[r²SCAN] diffusion of the pair of substitutional Cl and a vacancy on Ir sites along the Σ3 (112)[1-10] symmetric tilt grain boundary in CsCl-type IrAl (remark: not checked against measurements; a path might leave an antisite behind; a lower path may exist): ΔEm ([11-1]) = 5.81 eV, migration barrier along the easiest direction, referenced to bulk = 0.22 eV, migration barrier in the easiest direction minus the bulk's, plus the segregation energy = -1.36 eV
[HSE06] Ge-I, platinum substitutional, at the measured lattice, charge -1, spin 1/2, about Cs symmetry, nucleus: Ge with 4 Ge at 2.45 Å, 6.2 Å from the atom with the most spin, mean of 2 alike (remark: sensitive to the k-mesh): Voronoi spin population of the atom = 0.035 electrons, site-projected net spin of s character (PAW sphere) = 0.004 electrons, PAW-sphere p spin population of the atom = 0.019 electrons, d contribution to the site's PAW-sphere spin magnetisation = 0.001 electrons
[rev-vdW-DF2] bare Au(111), ordered monolayer of the phosphonic acid C7H9O3P (R-PO(OH)2 → RPO3H* + ½ H2, R = benzyl), 3.92 molecules per nm², 2 per cell (remark: this kind of calculation missed its lab check; without the herringbone reconstruction): d_SAM (top uncoated-surface atom to top adsorbate atom, excl. H) = 7.7 angstrom
[HSE06] ZB GaAs, tin–hydrogen complex (Sn_Ga–H_i), charge +1, spin 1/2, about C3v symmetry, nucleus: Ga with 4 As at 2.45 to 2.47 Å, 4.09 Å from the atom with the most spin, mean of 3 alike (remark: this charge is never the stable one; the isotropic part lacks core polarization): ⁶⁹Ga isotropic hyperfine coupling = 23.0 MHz, anisotropic part (A∥ − a_iso)/2 of the ⁶⁹Ga hyperfine interaction = 5.70 MHz